crystal; space group; system; theory; remark; result
tetragonal Hf2ZrNb2N5; I4mm, #107; +1.6% (100) biaxial strain, out-of-plane dimension fixed; GGA-PBE; doubtful; E(ε) − E(0) 11.09 meV atom⁻¹
B2 LaZn; -; -; SevenNet-0 (machine-learned potential); -; "longitudinal acoustic velocity (polycrystalline average) 3.270 km s⁻¹; shear sound speed (polycrystalline) 1.454 km s⁻¹; Debye temperature from elastic wave velocities 163.8 K"
LaPd2P2; I4/mmm; +3.6% biaxial strain in the (001) plane; PET-OMat-S (machine-learned potential); -; atomic volume 18.4 Å³ per atom
Mg3MnO4; C2/m; -1.5% uniaxial strain along [001]; rigid-ion Morse (force field); -; atomic volume 9.8 Å³ per atom
Cs2ZrI6; Fm-3m; -; PET-OMAD-S (machine-learned potential); -; atomic volume 42.3 Å³ per atom
tetragonal CSi5N8; I-4, #82; -; GFN1-xTB (tight binding); -; atomic volume 9.5 Å³ per atom
hexagonal CeZn5; P6/mmm, #191; under biaxial strain of +1.2% in the (11-20) plane; GGA-PBEsol; doubtful; "density of electronic states g(E) within roughly 0.2 eV on either side of the Fermi level 1.258 states/eV per atom; near-EF spin polarization 56.32 %"
Fe4BiP; P4mm; -; PW91; -; net magnetization 0.00 μ_B/atom